We ran r2SCAN meta-GGA on Nb4W3Cr (space group P4/mmm) and found that its density of states at the Fermi level is 0.72 per eV per atom. We ran r2SCAN meta-GGA on V2WRu9 (space group R3m) and found that its density of states at the Fermi level is 1.06 per eV per atom. We ran r2SCAN meta-GGA on ScRhSn (space group P-62m) and found that its density of states at the Fermi level is 0.52 per eV per atom. We ran r²SCAN+rVV10 on Hf3NbSe8 (space group R-3m) and found that its density of states at the Fermi level is 0.19 per eV per atom. We ran r2SCAN meta-GGA on CoMn2S4 (space group C2/m) and found that its density of states at the Fermi level is 0.38 per eV per atom. We ran r2SCAN meta-GGA on TiTa4B6 (space group Cmmm) and found that its density of states at the Fermi level is 0.18 per eV per atom. We ran r2SCAN meta-GGA on Zr4CoCuP2 (space group Pm) and found that its density of states at the Fermi level is 0.53 per eV per atom. When Mg3Zn3Ga (space group C2/m) is calculated with r2SCAN meta-GGA, the density of states at the Fermi level is 0.29 per eV per atom. We ran r2SCAN meta-GGA on MoRuRhPt (space group Pmmm) and found that its density of states at the Fermi level is 0.90 per eV per atom. When NiRh2Zn (space group I-4m2) is calculated with r2SCAN meta-GGA, the density of states at the Fermi level is 0.87 per eV per atom. When CaSc2 (space group P4/nmm) is calculated with r2SCAN meta-GGA, the density of states at the Fermi level is 0.97 per eV per atom. We ran r2SCAN meta-GGA on Ir7Sn4B3 (space group P63/m) and found that its density of states at the Fermi level is 0.39 per eV per atom.